Simulation summary

diffusion of Fe along the Cu(111)–β-Si3N4(0001) coincidence boundary, 9:1 coincidence cell, rotation angle 0°, Si3N4 strained by -0.3% and -0.3% / r2SCAN meta-GGA (remark: this method missed its lab check; an idealized interface) / relative energy of substitutional Fe, referenced to the most stable Fe state there 0.00 eV / relative energy of the substitutional Fe–vacancy pair on Cu sites, referenced to the most stable Fe state there 0.66 eV / energy penalty for Fe as an interstitial or interstitialcy relative to its most stable state there 0.51 eV